Computed values

At the r2SCAN+U level, the magnesium nickel fluoride MgNiF$_{4}$ in No. 109 shows a m*$_{DOS}$ (electrons) of 6.7 m_e, a N$_{c}$ at 300 K of 4.3e+20 cm⁻³, an E(next same-spin CB) − E(lowest CB) of 0.08 eV, a hole effective mass of 8.0 m_e, a m$_{h}$* (DOS) of 10 m_e and a valence-band effective DOS at 300 K of 8.3e+20 cm⁻³.
At the r2SCAN+rVV10 level, S$_{2}$Br$_{2}$ in No. 41 shows a Br quadrupolar coupling constant C$_{Q}$ (absolute value) of 545 MHz and a highest zero-field quadrupole resonance frequency of the Br nuclei of 273 MHz.